Task: estimate the RPBE on r2SCAN geometries result for magnesium impurity atoms dissolved in NbAl3 [I4/mmm, no. 139] (chemical potentials bounded by the elemental phases or spontaneous vacancy formation, competing compounds not considered) (remark: the same calculation in r2SCAN missed its lab check).
Answer: equilibrium activation energy for diffusion by the Al vacancy mechanism, relative to its most stable site (Nb-rich limit) 2.52 eV and equilibrium activation energy for diffusion by the Al vacancy mechanism, relative to its most stable site (Al-rich limit) 3.08 eV